PBE+D3 gives a neutral native In interstitial (In(i)) in In3Ga2PAs4 (Cm, no. 8) (calculated in a cell of 30 atoms) a calculated gap between filled and empty levels of 0.000 eV. DFT-r2SCAN predicts that Co4HfZrSi4(010) (C2/m, no. 12) (thickness t = 7.4 Å) has a density of states within about 0.2 eV of the Fermi level of 0.907 states/eV per atom. BLYP gives Hf2Pd(100) (I4/mmm, no. 139) (thickness t = 9.8 Å) a density of states within about 0.2 eV of the Fermi level of 0.784 states/eV per atom. DFT-PBEsol predicts that NaLi2N3O6 (Imm2, no. 44) (remark: doubtful) has a hole mass (harmonic mean over directions) of 3.949 m_e. SevenNet-l3i5 (machine-learned potential) predicts that SrCuMnAs2 (I-4m2) (remark: doubtful: it relaxed to a cell whose proportions differ from the given one's by over 8%) has a lowest optical phonon at the zone centre (negative if imaginary) of 68.13 cm⁻¹. r2SCAN+D3(BJ) predicts that a free-standing 2D crystal of ordered Sb2Se1.5Te1.5 (C2/m, no. 12) (2-layer slab) has a calculated smallest direct gap of 0.552 eV. DFT (LDA) gives rock salt ScN(001) (Fm-3m, no. 225) (thickness t = 8.9 Å) (remark: doubtful: it includes the strain energy of another functional's geometry) a surface energy of 1.52 J/m2. SevenNet-l3i5 (machine-learned potential) gives CoPtSi4(11-20) (R-3m, no. 166) (thickness t = 5.8 Å) a surface energy of 1.31 J/m2. DFT (LDA) gives a free-standing 2D crystal of CrBr2 (C2/m, no. 12) (2-layer slab) (remark: not the ground state; doubtful: the gap is so narrow that the bands may be crossed or inverted) a calculated band gap of 0.08 eV. DFT-PBEsol predicts that the (100) surface of Pb2SSe (Pmn21) (4.3 Å film) has an electron affinity of 3.27 eV. r2SCAN+rVV10 gives CoNiSi4 (P4/mmm, no. 123) a density of states within about 0.4 eV of the Fermi level of 0.180 states/eV per atom. As measured, Zr (α (hcp), P63/mmc) has a mean surface energy of 1.9 J/m². DFT-PBE predicts that α-Zr(0001) (P6_3/mmc, no. 194) (thickness t = 5.2 Å) has a surface energy of 1.53 J/m2. PBEsol+D3 gives a neutral Cd-on-As antisite in CdAs2 (I4122) (24-atom cell, As-rich) (remark: doubtful: it includes the strain energy of another functional's geometry) a defect formation energy of 1.64 eV. PET-MAD-S 1.6 (machine-learned potential) predicts that Pb3S2Se(100) (C2/m, no. 12) (thickness t = 19.3 Å) has a surface energy of 0.39 J/m2. DFT (LDA) predicts that CoPdSi2 (P2_1, no. 4) has a density of states at the Fermi level of 0.443 states/eV per atom. PW91 predicts that a neutral C vacancy in Hf2CN (R-3m) (28-atom cell) has a density of states within about 0.4 eV of the Fermi level of 0.247 states/eV per atom.